When an O atom (bonded to 3 Ga; to 3 Ga and 1 Zn without the defect; 3.06 Å from the defect) at an O vacancy (charge 0; the missing O was bonded to 2 Ga and 1 Zn; nearest metals Ga at 1.3 Å, Zn at 1.8 Å, Ga at 2.4 Å, Ga at 2.9 Å and Zn at 3.5 Å) in amorphous Ga-Zn-O with Ga:Zn = 5:1 is calculated with DFT-r2SCAN (remark: such values missed their lab check; a learned potential made the glass), the ¹⁷O quadrupolar coupling constant C_Q is 3.78 MHz and the asymmetry parameter η of the electric field gradient tensor is 0.23.

We ran r2SCAN with semicore states on an O atom (bonded to 3 Ga at 1.90 to 1.93 Å) in amorphous In-Ga-O with In:Ga = 1:5 (defect-free, quenched sample 5) (remark: such values missed their lab check; a learned potential made the glass) and found that its ¹⁷O quadrupolar coupling constant C_Q is 5.06 MHz.

We ran LAK on r2SCAN geometries on an O atom (bonded to 4 In at 2.14 to 2.30 Å) in amorphous In-Zn-O with In:Zn = 5:1 (defect-free, quenched sample 6) (remark: such values missed their lab check; a learned potential made the glass) and found that its ¹⁷O quadrupolar coupling constant C_Q is 1.26 MHz.

When an O atom (bonded to 3 In at 2.05 to 2.18 Å) in amorphous In-Ga-O with In:Ga = 2:1 (defect-free, quenched sample 6) is calculated with LAK on r2SCAN geometries (remark: such values missed their lab check; a learned potential made the glass), the ¹⁷O quadrupolar coupling constant C_Q is 4.85 MHz.